hexagonal WC [P-6m2] (+1.2% uniaxial strain along [0001]) was studied in DFT (PBEsol), where its resistivity times mean free path, ρλ (along c) equals 25.93 10⁻¹⁶ Ω m², its energy relative to the unstrained cell equals 4.179 meV/atom and its uniaxial stress, positive in tension equals 10.71 GPa.